{"compound": "Ti3W3Ge2Si", "space_group": "P-62m", "method": "DFT-LDA", "mean atomic volume [Å³/atom]": 15}